With r2SCAN+rVV10//rev-vdW-DF2, we obtain for HCOO(a) → HCO(a) + O(a) on the Mo(321) facet (remark: not checked against measurements) a reaction energy (each species adsorbed separately) of -1.34 eV. Calculations on the etch step HCl(g) → Cl (held as an anion, near the surface but with no covalent bond to it) + H (on 1 O) (HCl splitting its H-Cl bond, starting over Ga and O) on amorphous InGaZnO4 with 6.9 OH per nm² (1.16 nm² cell) with HSE06-D3(BJ)//r2SCAN+rVV10 (remark: not checked against measurements; one patch of a glass that a learned potential made; the surface is metastable, as it has a lower form) yield a reaction energy (from the separated reactants to the product) of -1.10 eV. With r2SCAN+rVV10, we obtain for the etch step Cl2(g) → 2 Cl (each on 1 Si) (Cl2 breaking its Cl-Cl bond) on bare Si(100), with buckled dimers (p(2×2)) (1.18 nm² cell) (remark: not checked against measurements) a reaction energy (from the separated reactants to the product) of -5.37 eV and a reaction energy (from the separated reactants to the product, at the best site found) of -5.53 eV. Calculations on the reaction C2H5O* → C2H4 + O* + H* at a full inhibitor layer of ethanol (bound by EtOH + OH* → C2H5O* + H2O; 3.4 per nm²) on amorphous WO₃ with an OH density of 4.1 nm⁻², as a model of native W oxide (cell footprint 1.46 nm²) with optB88-vdW//r2SCAN+rVV10 (remark: r2SCAN+rVV10 missed its lab check on layers' densities and losses; may be too low, as electrons probably enter the slab's coarsely sampled conduction band; one patch of a glass that a learned potential made) yield a reaction energy (to the adsorbed products) of 0.67 eV, a reaction energy (to the separated products) of 1.06 eV and a desorption energy of the gaseous product of 0.38 eV.